{"formula": "CrTiCN", "sg": "Pmmm", "xc": "PBEsol", "total magnetic moment per atom [μB/atom]": 0.00}
{"formula": "Mn3 P6 Pd20", "sg": "Fm-3m, cubic", "xc": "PBE", "total magnetic moment per atom [μB/atom]": 0.49}
{"formula": "Ge2Mn2O5", "sg": "P-3m1", "xc": "PBE+U", "total magnetic moment per atom [μB/atom]": 0.71}
{"formula": "Co1 Cu1 F3", "sg": "R-3c, rhombohedral", "xc": "r2SCAN", "total magnetic moment per atom [μB/atom]": 0.60}
{"formula": "scacchite (MnCl2)", "sg": "R-3m", "xc": "LDA (VWN)", "remark": "not the ground state", "total magnetic moment per atom [μB/atom]": 1.67}
{"formula": "Sc2CrN2O2", "sg": "P-6m2", "xc": "LAK", "total magnetic moment per atom [μB/atom]": 0.23}
{"formula": "Se4 Ta1 V1", "sg": "P-6m2, hexagonal", "case": "-2% (0001) biaxial strain", "xc": "PBE+D3(BJ)", "total magnetic moment per atom [μB/atom]": 0.17}
{"formula": "Gd1 Sc1 Te2", "sg": "R-3m, rhombohedral", "case": "ε_[1-100] = -0.8%, uniaxial", "xc": "PBE", "total magnetic moment per atom [μB/atom]": 1.68}